DFT results

According to DFT (PBEsol), Ca3FeCu2O6 [C2/m] has a CaCuO2–CaFeO2 mixing energy (P4/mmm endmembers as reference) of -22.78 meV per atom, a Poisson's ratio from the Hill-averaged bulk and shear moduli of 0.288, a longitudinal acoustic velocity (polycrystalline average) of 6.749 km/s, a transverse sound velocity vt of the polycrystalline aggregate of 3.684 km/s and an elastic Debye temperature θD of 541.0 K.